When WCu₃ (P2₁) is calculated with r²SCAN, the formation energy per atom is 0.07 eV/atom. When Ti₈OsCu₂Te (P2/c) is calculated with HSE06+D3, the net spin moment is 0.00 μ_B/atom.